At the MS-B86bl level, Hf3Cu2AgS8 (R-3m, no. 166) shows a density of states within about 0.4 eV of the Fermi level of 0.299 states/eV per atom.

At the MACE-MPA-0 (machine-learned potential) level, Na2Li4UO6 (P-3m1) shows an elastic constant C11 of 107.9 GPa, an elastic constant C12 of 33.53 GPa, an elastic constant C13 of -9.25 GPa, an elastic constant C33 of 89.58 GPa and an elastic constant C44 of -72.11 GPa.

According to r2SCAN+D3(BJ), C8H12 (C2/c, no. 15) (under 2 GPa pressure) has a hole mass (harmonic mean over directions) of 4.384 m_e.

According to BEEF-vdW, V2CrSi6 (C222, no. 21) has an energy of formation of -0.42 eV per atom.